Simulation summary

An H atom (of a hydroxyl; nearest O at 0.993 and 1.77 Å; its O has Ga at 1.93 Å (which has 5 O), In at 2.12 Å (5 O)) at interstitial H (charge +1; as a hydroxyl; nearest metals Ga at 2.4 Å, In at 2.6 Å, In at 2.6 Å, In at 2.9 Å and In at 3.2 Å) in In-Ga-O in the amorphous phase (In:Ga at. ratio 1:1) was studied in r2SCAN (remark: such values missed their lab check, which had only other elements; a learned potential made the glass), where its C_Q (e²qQ/h) of ²H equals 0.212 MHz and its quadrupolar asymmetry equals 0.11.
An H atom (neighbours In at 1.83 Å (which has 4 O), In at 2.13 Å (4 O); nearest O at 2.55 and 2.58 Å) at an O vacancy holding two H (charge +2; as one H on metal and a hydroxyl; the missing O was bonded to 2 In and 2 Zn; nearest metals In at 1.9 Å, In at 2.1 Å, Zn at 2.4 Å, Zn at 3.1 Å and Ga at 3.6 Å) in low-density non-crystalline InGaZnO4 (mass density 5.53 g/cm³) was studied in r2SCAN (remark: such values missed their lab check, which had only other elements; a learned potential made the glass), where its C_Q (e²qQ/h) of ²H equals 0.053 MHz and its quadrupolar asymmetry equals 0.05.